DFT results

- MgMo6O12 [R-3]: r2SCAN formation enthalpy -2.06 eV atom⁻¹
- LaAcCoAlO₆ (011̄5) surface [R3], spin-restricted: r2SCAN (remark: may be polar) surface formation energy 1.73 J/m^2
- TiTa5C2N [Cm], (13-1) surface: r2SCAN surface formation energy 2.49 J/m^2
- MgNiO2 [Pm]: r2SCAN+U maximum local moment m_max 1.66 Bohr magnetons, magnetization 0.00 T, energy by which FM order is favored over the best competing order -14 meV per magnetic atom